## GaEt3 adsorbed on bare monoclinic HfO2(-111), coverage 0.76 per nm², intact
r2SCAN+rVV10 results
q_ads (Bader, net): -0.03 e
vacuum level shift ΔE_vac due to adsorption: -0.05 eV

## the gas-phase dissociative ionization e⁻ + Ag(CO) → Ag⁺ + CO + 2 e⁻
ωB97M-V//ωB97X-D3(BJ) results
remark: not checked against measurements
thermodynamic threshold energy at 0 K: 7.29 eV

## NH2NH* → NHNH* + H* on Ru(0001) precovered with 9.8 F/nm², 1.02 nm² cell
r2SCAN+rVV10//rev-vdW-DF2 results
remark: not checked against measurements
energy of reaction with all species adsorbed separately: 0.95 eV

## the reaction TaH2* + H* → TaH* + H2* on Si-terminated TaSi2(10-12)
RPBE//rev-vdW-DF2 results
remark: the surface itself rearranges
reaction barrier referenced to the separately adsorbed reactants: 0.90 eV